We ran r²SCAN on barium yttrium zinc oxide (BaY<sub>2</sub>ZnO<sub>5</sub>) [Pnma] and found that its number of electrons in occupied 2p states per O atom is 5.1 and its DOS-weighted average of E − E<sub>VBM</sub> over occupied O 2p states is -2.06 eV.
We ran r²SCAN on BaMgSn6 [P4/mmm] and found that its number of electrons in occupied 5p states per Ba atom is 6.0, its E<sub>F</sub>-referenced center of mass of the occupied Ba 5p partial DOS is -14.34 eV, its number of electrons in occupied 5s states per Sn atom is 1.6, its E<sub>F</sub>-referenced center of mass of the occupied Sn 5s partial DOS is -7.28 eV, its number of electrons in occupied 5p states per Sn atom is 2.8 and its E<sub>F</sub>-referenced center of mass of the occupied Sn 5p partial DOS is -2.82 eV.
We ran r²SCAN on FePt [Pmma] and found that its average Bader volume per Fe atom is 10.0 Å^3 and its average Bader volume per Pt atom is 18.0 Å^3.
We ran r²SCAN on niobium cobalt phosphide (NbCoP) [Pnma] and found that its plasma frequency ω<sub>p</sub> is 2.44 eV, its root-mean-square Fermi velocity is 2.61 ×10⁵ m/s, its ρλ is 23.3 ×10⁻¹⁶ Ω m², its ω<sub>p</sub>,min is 2.34 eV, its largest principal plasma frequency is 2.56 eV and its ρλ product along the best axis is 20.1 ×10⁻¹⁶ Ω m².
We ran HSE06 on lithium thallium antimonide (Li<sub>2</sub>TlSb) [Fm-3m] and found that its computed direct band gap is 0.51 eV, its computed band gap in the presence of spin-orbit coupling is 0.14 eV and its computed direct band gap with SOC is 0.14 eV.
When Ca2GaMoO6 [P21/c] is calculated with r2SCAN+U, the magnetic polarization J is 0.10 T.
When sodium magnesium scandium chloride (NaMgScCl<sub>6</sub>) [P-31c] is calculated with r2SCAN+rVV10, the m<sub>h</sub> (∥ ab) is 17 m_e and the m<sub>h</sub>* (∥ c) is 1.3 m_e.
When InPd<sub>7</sub>Sb<sub>2</sub>As<sub>2</sub> [I4/mmm] is calculated with r²SCAN, the number of electrons in occupied 5s states per Sb atom is 1.8, the E<sub>F</sub>-referenced center of mass of the occupied Sb 5s partial DOS is -9.20 eV, the number of electrons in occupied 5p states per Sb atom is 3.1, the E<sub>F</sub>-referenced center of mass of the occupied Sb 5p partial DOS is -3.18 eV, the number of electrons in occupied 4s states per As atom is 1.7 and the E<sub>F</sub>-referenced center of mass of the occupied As 4s partial DOS is -11.36 eV.
When K4Ce3HfSe8 [R-3m] is calculated with r2SCAN+rVV10, the computed band-gap energy is 0.00 eV.
We ran r²SCAN on the La-Ag-Zn compound La<sub>3</sub>Ag<sub>2</sub>Zn [P4/mmm] and found that its real part of the dielectric function at 633 nm is -4.5 and its Im(ε) at 633 nm is 14.
When the Ta-Nb-Ir compound Ta<sub>2</sub>NbIr [Ama2] is calculated with r²SCAN, the DOS at the Fermi level is 0.37 per eV per atom.
When zinc iron fluoride (ZnFeF<sub>5</sub>) [P2<sub>1</sub>/c] is calculated with r2SCAN+U, the C46 is -3.4 GPa.
We ran r²SCAN on the Y-Sc-Pd-Al compound Y<sub>2</sub>ScPd<sub>5</sub>Al<sub>2</sub> [P4/mbm] and found that its unscreened Drude plasma frequency ħω_p is 4.42 eV, its minimum unscreened plasma energy over polarizations is 3.81 eV, its lowest plasmon excitation energy is 12.00 eV, its quasi-static Q<sub>LSPR</sub> (−ε<sub>1</sub>/ε<sub>2</sub>) at 633 nm is 0.60, its solar absorptance of an opaque sample is 39 % and its fraction of daylight transmitted by a 10-nm-thick film is 50 %.
When Co<sub>3</sub>Cu<sub>6</sub>Y<sub>3</sub>Ba<sub>6</sub>O<sub>22</sub> [P2/m] is calculated with HSE06, the computed single-spin-channel band gap is 2.08 eV.
When HfTiI6 [C2/m] is calculated with r2SCAN+U+rVV10, the C44 is 4.9 GPa, the C55 is 5.2 GPa, the C66 is 8.6 GPa, the C15 is -0.5 GPa, the C25 is 0.7 GPa and the C35 is -0.1 GPa.
When Ba<sub>4</sub>SeCl<sub>6</sub> [Imm2] is calculated with r2SCAN+rVV10 shifted to the HSE06 gap, the direct optical absorption onset E<sub>onset</sub> at 1 μm⁻¹ is 3.81 eV, the computed absorption edge offset above E<sub>g</sub> is 0.15 eV, the direct optical absorption onset E<sub>onset</sub> at 10 μm⁻¹ is 5.16 eV, the optical absorption coefficient for vertical transitions at a wavelength of 589 nm is 0.00 per μm and the limiting efficiency of a 0.5-micrometre-thick solar cell based on the direct absorption spectrum is 0.3 %.
We ran r²SCAN on actinium cadmium ruthenium oxide (Ac<sub>2</sub>CdRuO<sub>6</sub>) [P2<sub>1</sub>/c] and found that its formation energy is -2.49 eV/atom.
We ran r²SCAN on zirconium niobium germanide (Zr<sub>2</sub>NbGe<sub>2</sub>) [P4/mbm] and found that its zirconium electric field gradient (V<sub>zz</sub>) is -3.24 ×10²¹ V/m², its asymmetry parameter of the electric field gradient at Zr is 0.74, its absolute value of eQV_zz/h at the zirconium nucleus is 13.8 MHz, its highest NQR transition frequency for Zr is 3.81 MHz, its niobium electric field gradient (V<sub>zz</sub>) is 0.67 ×10²¹ V/m² and its asymmetry parameter of the electric field gradient at Nb is 0.00.
We ran r2SCAN+U on Mn<sub>4</sub>Be<sub>3</sub>Si<sub>3</sub>O<sub>12</sub>Se [P-43n] and found that its absolute value of eQV_zz/h at the manganese nucleus is 1.55 MHz, its highest NQR transition frequency for Mn is 0.465 MHz, its silicon electric field gradient (V<sub>zz</sub>) is 0.43 ×10²¹ V/m², its asymmetry parameter of the electric field gradient at Si is 0.00, its oxygen electric field gradient (V<sub>zz</sub>) is -4.74 ×10²¹ V/m² and its asymmetry parameter of the electric field gradient at O is 0.96.
When the Hf-Ti-Ga compound Hf<sub>2</sub>TiGa [P4/mmm] is calculated with r²SCAN, the real part of the dielectric function at 633 nm is -6.8 and the Im(ε) at 633 nm is 26.
When the Cu-Ag-Au compound Cu<sub>5</sub>AgAu<sub>6</sub> [Immm] is calculated with r²SCAN, the resistivity × MFP, worst axis is 9.81 ×10⁻¹⁶ Ω m².
We ran r²SCAN on Y4Fe4Ga [C2/m] and found that its mean atomic volume is 20.8 Å3/atom.
When barium copper sulfide (BaCu<sub>4</sub>S<sub>4</sub>) [I4/m] is calculated with r²SCAN, the mean Bader charge on barium atoms is 1.46 e, the mean Bader charge on copper atoms is 0.58 e and the mean Bader charge on sulfur atoms is -0.95 e.
When K<sub>4</sub>OF<sub>2</sub> [Pbam] is calculated with r2SCAN with spin–orbit coupling, the VB spin splitting is 0.00 meV, the linear spin-splitting coefficient for holes is 0.00 eV Å, the spin-splitting energy ΔE (CB) is 0.00 meV and the coefficient α of the linear-in-k spin splitting in the conduction band is 0.00 eV Å.
When the Cr-Fe-Al compound CrFeAl<sub>2</sub> [Fm-3m] is calculated with r²SCAN, the DOS at the Fermi level is 0.44 per eV per atom.
We ran r2SCAN+rVV10 on bismuth indium selenide (Bi<sub>3</sub>InSe<sub>6</sub>) [P2<sub>1</sub>/m] and found that its hydrostatic pressure coefficient of the energy gap is -86.7 meV/GPa, its computed hydrostatic deformation potential of the gap (dE_g/dlnV) is 2.52 eV, its computed slope of the minimum direct gap vs. ln(V/V<sub>0</sub>) is 2.34 eV and its incompressibility K is 29.1 GPa.
We ran r²SCAN on the Hf-Zr-Ti compound Hf<sub>3</sub>Zr<sub>4</sub>Ti [Pmm2] and found that its resistivity × MFP, worst axis is 16.7 ×10⁻¹⁶ Ω m² and its transport spin polarization is -7 %.
When the Ta-Co-Zn compound TaCo<sub>4</sub>Zn<sub>3</sub> [I4/mmm] is calculated with r²SCAN, the magnitude of the Co spin magnetic moment with spin-orbit coupling is 1.25 μ_B.
We ran r²SCAN on Hf<sub>2</sub>Ba<sub>3</sub>O<sub>5</sub>S<sub>2</sub> [I4/mmm] and found that its number of electrons in occupied 3p states per S atom is 5.3 and its DOS-weighted average of E − E<sub>VBM</sub> over occupied S 3p states is -1.05 eV.
When molybdenum manganese boride (Mo<sub>3</sub>Mn<sub>3</sub>B<sub>4</sub>) [Amm2] is calculated with r²SCAN, the resistivity × MFP, worst axis is 31.1 ×10⁻¹⁶ Ω m².
When zirconium indium aluminum carbide (Zr<sub>4</sub>InAlC<sub>2</sub>) [P-6m2] is calculated with r²SCAN, the C11 is 270 GPa, the C12 is 65.8 GPa, the C13 is 63.9 GPa, the C33 is 237 GPa and the C44 is 86.1 GPa.
When yttrium rhodium iridium boride (Y<sub>2</sub>Rh<sub>4</sub>IrB<sub>4</sub>) [Fmmm] is calculated with r²SCAN, the average Bader volume per Y atom is 14.5 Å^3, the average Bader volume per Rh atom is 16.5 Å^3, the average Bader volume per Ir atom is 19.7 Å^3 and the average Bader volume per B atom is 8.5 Å^3.